Simulation summary

| formula | case | functional | remark | harmonic O–H bond-stretching wavenumber [cm-1] | d(O–H) [Å] | Bader charge on H [e] |
|---|---|---|---|---|---|---|
| amorphous indium tin oxide (In:Sn = 9:1 in atomic ratio) with interstitial hydrogen | q = +1, hydroxyl site: O coordinated by In (2.17 Å), In (2.23 Å), In (2.28 Å), next O 1.95 Å away from H | r²SCAN | a learned potential made the glass; this method's wavenumbers just missed their lab check | 3392 | 0.985 | 0.60 |